According to r2SCAN, InGaB2P3Sb (Cm) has a formation energy of -0.05 eV/atom.
At the SevenNet-l3i5 (machine-learned potential) level, YNi$_6$P$_4$ (P-6m2, #187) shows a formation energy of -0.74 eV/atom.
According to optB88-vdW, Sn$_2$ZrTiS$_4$Se$_4$ (C2/m, #12) has a formation energy of -0.85 eV/atom.
According to HSE06, Ga2B2P3Sb (R3m) has a formation energy of -0.15 eV/atom.
At the LDA level, Cr3N2 (R-3m) shows a formation energy of -0.88 eV/atom.
At the HSE06 level, Ca$_2$AuSi (Fm-3m, #225) shows a formation energy of -0.50 eV/atom.
According to MACE-MPA-0 (machine-learned potential), Nb5Fe (P4/mmm) has a formation energy of -0.01 eV/atom.
According to PBEsol, Sc$_2$TiNbGe$_2$ (P-4m2, #115) has a formation energy of -0.75 eV/atom.
According to r2SCAN+rVV10, YHSe$_2$ (Pmn2$_1$, #31) has a formation energy of -1.37 eV/atom.
According to rVV10, CaAuO$_2$ (C2/m, #12) has a formation energy of -1.76 eV/atom.
At the HSE06 level, Pt2AgCu (P4mm) (remark: doubtful: it includes the strain energy of another functional's geometry) shows a formation energy of -0.06 eV/atom.
At the r2SCAN+D4 level, Ag8SF6 (R-3) shows a formation energy of -0.98 eV/atom.
According to MACE-MPA-0 (machine-learned potential), Cd$_2$HgZnSe$_3$S (Pmm2, #25) has a formation energy of -0.54 eV/atom.
According to PET-MAD-S 1.6 (machine-learned potential), VPtAl (F-43m, #216) has a formation energy of -0.59 eV/atom.
At the HSE06 level, Ag5Sn (R32) shows a formation energy of -0.01 eV/atom.
According to PBEsol, MgLaPdAg (R3m, #160) has a formation energy of -0.49 eV/atom.
At the r2SCAN+D3(BJ)-ATM level, MgTiF$_6$ (C2/m, #12) shows a formation energy of -3.77 eV/atom.
According to HSE06, BaPbTi$_3$O$_8$ (Cm, #8) has a formation energy of -2.89 eV/atom.
At the HSE06 level, Ta$_2$CuAl$_3$ (R-3m, #166) (remark: doubtful: it includes the strain energy of another functional's geometry) shows a formation energy of -0.43 eV/atom.
At the vdW-DF-cx level, NbMo$_2$Ir (Ama2, #40) (remark: doubtful: it includes the strain energy of another functional's geometry) shows a formation energy of -0.21 eV/atom.
At the rVV10 level, Mg$_2$Sc$_2$S$_2$Se$_3$ (P-3m1, #164) shows a formation energy of -1.45 eV/atom.
At the PBEsol level, Mo$_2$WAl$_9$ (Fmmm, #69) shows a formation energy of -0.21 eV/atom.
According to LDA, chalcopyrite CuBSe$_2$ (I-42d, #122) (remark: doubtful: it includes the strain energy of another functional's geometry) has a formation energy of -0.13 eV/atom.
At the r2SCAN level, Ba$_2$ZrTiN$_4$ (P4mm, #99) shows a formation energy of -1.53 eV/atom.